1. amorphous InGaZnO₄ with a low mass density of 4.75 g cm⁻³, Ga atom (neighbours O at 1.81, 1.81 and 1.85 Å; H at 1.65 Å; nearest metal In at 2.95 Å; 1.65 Å from the defect) at an O vacancy holding one H (charge -1; as H on metal; the missing O was bonded to 2 In and 1 Ga; nearest metals Ga at 1.9 Å, In at 2.0 Å, In at 3.1 Å, Zn at 3.1 Å and In at 3.8 Å): LAK on r²SCAN geometries (remark: such values missed their lab check; a learned potential made the glass; it may ionize in a larger cell; metals trap two of the electrons, and in HSE06 such forms are almost never as stable as charge +1) C_Q(⁷¹Ga) 13.2 MHz, asymmetry parameter of the nuclear quadrupole interaction 0.22